Computed values

Task: estimate the MACE-MPA-0 (machine-learned potential) result for Mn1 Ni3 Te4 (space group P-43m, No. 215) (remark: not the ground state).
Answer: Poisson's ratio ν_H in the Hill approximation 0.243, v_L (polycrystal) 2.940 km s⁻¹, transverse wave speed c_T in a polycrystalline solid 1.713 km s⁻¹ and elastic Debye temperature θ_D 198.8 K

Q: What does TM give for an isolated sheet of Mo1 O6 Te1 Zn1 (space group P21212, No. 18) (1 layer thick) (remark: doubtful: it includes the strain energy of another functional's geometry)?
A: The ΔH_f is -1.56 eV per atom.

Task: estimate the PET-OMat-S+D3(BJ) (machine-learned potential) result for gallium incorporated on the cadmium sublattice in ordered Mg0.5Cd0.25Zn0.25S (space group I-42m, No. 121) (sublattice concentration 1/4).
Answer: energy of substitution 0.67 eV

Task: estimate the PET-OMat-S (machine-learned potential) result for Pd substituting for Ru in Ti2TaRu4Al (space group P4/mmm) (1 in 16).
Answer: energy of substitution 0.60 eV

Q: What does DFT (r2SCAN) give for a film, in (100) orientation, of Ga1 Pd2 Sr2 (~10 Å thick, indexed on the ordered crystal's axes, outermost Sr replaced by Ca)?
A: The density of electronic states g(E) within roughly 0.2 eV on either side of the Fermi level is 0.498 states/eV per atom.

Q: What does DFT (LDA) give for In4 Ti5 (space group I4/mmm, No. 139)?
A: The density of electronic states g(E) within roughly 0.2 eV on either side of the Fermi level is 0.822 states/eV per atom.

Q: What does DFT (r2SCAN) give for arsenic incorporated on the tin sublattice in Fe1 Nb6 Sn2 (space group P31m, No. 157) (sublattice concentration 1/6)?
A: The a-axis length is 7.385 angstrom, the cell parameter along the c axis is 3.412 angstrom, the mean distance between the dopant and its 9 nearest neighbours is 2.741 angstrom and the relative change in volume per atom is -1.576 %.

Task: estimate the DFT-PBEsol result for tin incorporated on the phosphorus sublattice in Au1 Ca1 P1 (space group P63/mmc, No. 194) (sublattice concentration 1/8) (remark: doubtful).
Answer: energy of substitution 1.09 eV

Task: estimate the DFT (r2SCAN) result for the (110) surface of half-Heusler TaCoSn (film thickness 10.4 Å).
Answer: work function 4.51 eV

Q: What does DFT (r2SCAN) give for Ag1 Ga1 Sr2 (space group P21/m, No. 11)?
A: The a-axis length is 6.082 angstrom, the b-axis lattice constant is 4.756 angstrom and the cell parameter along the c axis is 9.046 angstrom.

Q: What does DFT-PBEsol give for MgZnTe2 (space group Pnma)?
A: The calculated bandgap is 1.74 eV.

Task: estimate the DFT-PBEsol result for the (110) surface of Co3 Fe5 Ni1 Pd1 (space group P4mm, No. 99) (film thickness 5.7 Å).
Answer: average nearest-neighbor distance 2.391 angstrom, film thickness measured between the outermost atomic centers 4.056 angstrom and minimum interatomic distance 2.325 angstrom

Q: What does TASK give for the neutral hydrogen interstitial in Cl2 I2 K2 Mg1 (space group I4/mmm, No. 139) (35-atom supercell)?
A: The total magnetization of the cell is 1 μB.

Q: What does WC give for the (100) surface of Mo1 O6 Ta1 V1 (space group P-421m, No. 113) (film thickness 9.5 Å) (remark: doubtful: it includes the strain energy of another functional's geometry)?
A: The surface energy γ is 1.51 J m⁻².

Q: What does DFT (r2SCAN) give for antimony incorporated on the tellurium sublattice (site 2 of 2) in ordered Cd0.5Hg0.5Se0.25Te0.75 (space group Amm2, No. 38) (sublattice concentration 1/12)?
A: The calculated energy separation between the highest filled and lowest empty states is 0.000 eV.

Q: What does SevenNet-l3i5+D3(BJ) (machine-learned potential) give for zinc incorporated on the copper sublattice in Br1 Cu1 H6 N2 (space group C2/c, No. 15) (sublattice concentration 1/4)?
A: The energy of substitution is -0.40 eV.

Task: estimate the DFT-PBEsol result for Ba3Lu2O6 (space group I4/mmm).
Answer: elastic stiffness c13 61.53 GPa, elastic stiffness c33 147.3 GPa, elastic stiffness c44 38.56 GPa, Poisson's ratio ν_H in the Hill approximation 0.315, v_L (polycrystal) 4.537 km s⁻¹ and transverse wave speed c_T in a polycrystalline solid 2.360 km s⁻¹

Q: What does r²SCAN+rVV10 give for copper incorporated on the iridium sublattice (site 2 of 3) in Ca2 Ir4 Mn1 P3 (space group P-4m2, No. 115) (dopant: Cu, 12.5%) (remark: not the ground state)?
A: The density of electronic states g(E) within roughly 0.4 eV on either side of the Fermi level is 0.495 states/eV per atom, the spin polarisation in the vicinity of the Fermi level is -0.89 %, the total magnetization of the cell is 7.417 μB and the highest spin moment of any atom is 3.592 μB.

Q: What does BEEF-vdW give for titanium incorporated on the bismuth sublattice in Bi1 Br6 Cs1 Li2 (space group R-3, No. 148) (sublattice concentration 1/4)?
A: The total magnetization of the cell is 0.998 μB and the highest spin moment of any atom is 0.913 μB.

Q: What does DFT (LDA) give for the (11-20) surface of Al2 Ga2 N1 P3 (space group R3m, No. 160) (film thickness 9.2 Å)?
A: The ionization potential (IP) is 5.49 eV.

Task: estimate the DFT (r2SCAN) result for ordered Hf0.5Zr0.5Au (space group P4mm, No. 99).
Answer: elastic stiffness c33 212.8 GPa, elastic stiffness c44 81.34 GPa, Poisson's ratio ν_H in the Hill approximation 0.303, v_L (polycrystal) 4.060 km s⁻¹, transverse wave speed c_T in a polycrystalline solid 2.158 km s⁻¹ and elastic Debye temperature θ_D 266.2 K

Task: estimate the r²SCAN50 result for Hg substituting for Au in CsAuNH3 (space group C2/c) (1 in 8).
Answer: calculated energy separation between the highest filled and lowest empty states 0.000 eV

Task: estimate the DFT (LDA) result for an isolated sheet of ordered Hf0.25Zr0.75S2 (space group R-3m, No. 166) (2-layer slab).
Answer: cleavage energy 0.27 J m⁻²

Task: estimate the AM05 result for As2 Ba8 N4 P1 Sb1 Zn4 (space group Cm, No. 8) (remark: doubtful: it includes the strain energy of another functional's geometry).
Answer: ΔH_f -0.87 eV per atom